First-principles data

We ran AM05 on Se on the Cl site (SeCl) in K2PdCl6 (space group Fm-3m) (substituted fraction x = 1/24) (remark: doubtful) and found that its total spin magnetic moment of the cell is 1 μB and its maximum spin magnetic moment on a single atom is 0.868 μB.
When Nb substituting for Zr in BaSrZr2O6 (space group I-42m) (1 in 8) is calculated with r2SCAN+D3(BJ)-ATM (remark: doubtful: the moment doesn't fit the electron count, so bands are partly filled on this k-mesh), the total spin magnetic moment of the cell is 0.630 μB and the maximum spin magnetic moment on a single atom is 0.215 μB.
We ran HSE06+D3(BJ) on a neutral P vacancy (site 1 of 2) in Al2PAs (space group P-4m2) (24-atom cell) (remark: doubtful) and found that its total spin magnetic moment of the cell is 0.000 μB and its maximum spin magnetic moment on a single atom is 0.000 μB.
When Hg on the B site (HgB) in w-BN (space group P6_3mc) (substituted fraction x = 1/18) is calculated with PW91, the total spin magnetic moment of the cell is 0.999 μB and the maximum spin magnetic moment on a single atom is 0.159 μB.
When neutral antisite Mn on the Mo sublattice (MnMo) in MnMoO4 (space group P2/c) (24 atoms/cell) is calculated with r2SCAN (remark: not the ground state), the total spin magnetic moment of the cell is 21 μB and the maximum spin magnetic moment on a single atom is 3.491 μB.
When neutral interstitial F (F_i) in PbFCl (space group Pmmn) ((100)-oriented, in-plane biaxial strain of -2%, supercell size 24 atoms) is calculated with r2SCAN+rVV10, the total spin magnetic moment of the cell is 1 μB and the maximum spin magnetic moment on a single atom is 0.352 μB.
We ran PBEsol on Ta substituting for W (site 1 of 2) in WMoS3Se (space group P3m1) (1 in 6) (remark: doubtful) and found that its total spin magnetic moment of the cell is 0.172 μB and its maximum spin magnetic moment on a single atom is 0.050 μB.
When Al substituting for Si (site 2 of 2) in GeSi2N4 (space group P21/m) (1 in 8) is calculated with AM05 (remark: doubtful: the moment doesn't fit the electron count, so bands are partly filled on this k-mesh), the total spin magnetic moment of the cell is 0.657 μB and the maximum spin magnetic moment on a single atom is 0.200 μB.
We ran PBEsol+U on N on the O site (NO) in CrReO4 (space group P-43m) (dopant: N, 12.5%) and found that its total spin magnetic moment of the cell is 9 μB and its maximum spin magnetic moment on a single atom is 3.380 μB.
We ran r2SCAN on a neutral missing Si atom (VSi) (site 7 of 7) in Ge2Si7C3 (space group Cm) (36 atoms/cell) (remark: doubtful: the moment doesn't fit the electron count, so bands are partly filled on this k-mesh) and found that its total spin magnetic moment of the cell is 0.800 μB and its maximum spin magnetic moment on a single atom is 0.188 μB.
We ran TPSS on Sn on the P site (SnP) (site 1 of 2) in AgMnPO4 (space group P-1) (substituted fraction x = 1/4) and found that its total spin magnetic moment of the cell is 19 μB and its maximum spin magnetic moment on a single atom is 4.535 μB.
When N on the O site (NO) in SnO (space group Pmn2_1) (substituted fraction x = 1/16) is calculated with r2SCAN+D3(BJ) (remark: doubtful: the moment doesn't fit the electron count, so bands are partly filled on this k-mesh), the total spin magnetic moment of the cell is 0.777 μB and the maximum spin magnetic moment on a single atom is 0.203 μB.
We ran PBEsol on Te on the Bi site (TeBi) in Li6SbBi (space group R-3m) (-0.5% equibiaxial strain in (0001) ∥ cubic {111}, replacing 1 in every 4) (remark: doubtful: the moment doesn't fit the electron count, so bands are partly filled on this k-mesh) and found that its total spin magnetic moment of the cell is 0.765 μB and its maximum spin magnetic moment on a single atom is 0.015 μB.
We ran rSCAN on neutral H in an interstitial position (H_i) in Rb3CuO2 (space group P2_1/c) (24 atoms/cell) and found that its total spin magnetic moment of the cell is 1 μB and its maximum spin magnetic moment on a single atom is 0.049 μB.
We ran PBEsol on a neutral missing Ga atom (VGa) (site 2 of 2) in In3Ga2AlN6 (space group Cm) (36 atoms/cell) (remark: doubtful: the moment doesn't fit the electron count, so bands are partly filled on this k-mesh) and found that its total spin magnetic moment of the cell is 2.876 μB and its maximum spin magnetic moment on a single atom is 0.474 μB.
We ran PBEsol on a neutral missing Al atom (VAl) (site 1 of 2) in Sc2InAl2N5 (space group R3m) (40 atoms/cell) (remark: doubtful: the moment doesn't fit the electron count, so bands are partly filled on this k-mesh) and found that its total spin magnetic moment of the cell is 1.416 μB and its maximum spin magnetic moment on a single atom is 0.180 μB.